- low-density a-InGaZnO₄ model with ρ = 5.24 g·cm⁻³, 96 O atoms, defect-free, melt-quenched sample 7: HSE06 on r2SCAN geometries (remark: such values missed their lab check; a learned potential made the glass) avg. ¹⁷O QCC magnitude (C_Q, all sites) 4.38 MHz, mean abs(C_Q) of ¹⁷O (67 sites, O–metal CN = 3) 5.09 MHz, mean abs(C_Q) of ¹⁷O (29 sites, O–metal CN = 4) 2.75 MHz